Computed values

Cd5SSe4 (I-4) | SCAN (remark: doubtful: it includes the strain energy of another functional's geometry) | formation energy from the elements -0.7 eV/atom
HfZr2GeO8 (P2/m) | N12 | formation energy from the elements -3.0 eV/atom
Zr2SiP3 (P-4m2) | hybrid DFT (HSE06) (remark: doubtful: it includes the strain energy of another functional's geometry) | formation energy from the elements -1.0 eV/atom
Zr2AgCd (P4/mmm) | hybrid DFT (HSE06) | formation energy from the elements 0.0 eV/atom
HfRh2Pd (P4/mmm) | DFT (PBEsol) | formation energy from the elements -0.8 eV/atom
Ga2Si2O7 (C2/m) | SevenNet-0 (machine-learned potential) | formation energy from the elements -2.3 eV/atom
In2Ga2NSb3 (P3m1) | DFT (PBEsol) | formation energy from the elements 0.1 eV/atom
Ba2HfZrP4 (P2/m) | DFT (r2SCAN) | formation energy from the elements -1.3 eV/atom